Calculated properties

low-density amorphous InGaZnO4 (5.53 g/cm³), O atom (bonded to 2 In and 1 Zn; 2.66 Å from the defect) at interstitial H (charge -1; as H on metal; nearest metals Zn at 1.8 Å, In at 1.9 Å, Ga at 2.6 Å, Zn at 2.7 Å and Ga at 3.4 Å) by HSE06 on r²SCAN geometries (remark: such values missed their lab check; a learned potential made the glass; usually not the lowest form at this charge) -> C_Q(¹⁷O) 4.02 MHz